Computed values

| formula | system | theory | remark | result |
|---|---|---|---|---|
| CH3CH2I* dissociation to C2H5* + I* on CO/Ru(0001) with 9.8 CO species/nm² | periodic surface cell of 1.02 square nanometres | r2SCAN+rVV10//rev-vdW-DF2 | the same calculation in rev-vdW-DF2 missed its lab check on clean surfaces' barriers; any barrier to entering the layer is left out | transition-state level on the energy profile, with the gas-phase reactant as zero -0.99 eV |
| MoO2I2* → MoOI2* + O* on Mo(321) already carrying 5.4 × 10¹⁴ I adatoms/cm² | periodic surface cell of 1.11 square nanometres | rev-vdW-DF2 | this method missed its lab check on clean surfaces' barriers; the barrier may be far too high, as the path may not begin at the reactant's lowest pose | transition-state level on the energy profile, with the gas-phase reactant as zero -3.31 eV; transition-state destabilisation relative to the clean surface, both energies referenced to the gas (positive = less stable) 3.56 eV |